DFT results

non-crystalline GeSe, reaction Ge-Ge + CH3OH → Ge-OCH3 + H-Ge of one molecule with one Ge-Ge bond, at one 2.6 Å bond picked as typical, with the attacked Ge bonded to 3 Se and 1 Ge, and the leaving Ge to 2 Se and 1 Ge at angles of 94° and 103° to the bond, before the molecule comes by r²SCAN+rVV10 (remark: a learned potential made the glass) => partial charge of the attacked germanium from Bader analysis 0.64 e, Bader charge on the leaving Ge atom 0.52 e